DFT results

compound, space group, case, theory, remark, result
lead titanium hafnium oxide (Pb2TiHfO6), "Pmm2, orthorhombic", -, TPSS, doubtful: it includes the strain energy of another functional's geometry, formation energy per atom -2.49 eV/atom
Ir-Rh-Cu compound IrRhCu6, "P-6m2, hexagonal", under biaxial strain of +1.6% in the (0001) plane, GGA-PBEsol, -, volume 12.3 Å^3/atom
Ruddlesden–Popper Sr4V3O10, -, "(001) biaxial strain, ε∥ = +1%, ε⊥ = 0", GGA-PBE, -, mean nearest-neighbour (NN) spacing 2.106 Å; minimum first-shell distance around O 1.925 Å; longest O–neighbour distance in the first coordination sphere 1.985 Å
Ga4Al2As5Sb, Pm, -, GFN1-xTB (tight binding), -, volume 24.0 Å^3/atom